{"compound": "amorphous 82.1SiO₂-12.6ZrO₂-5.3Y₂O₃ (mol%)", "method": "r²SCAN with HSE06's shift", "remark": "a learned potential made the glass", "computed Tauc gap [eV]": 5.83, "refractive index at 633 nm": 1.604}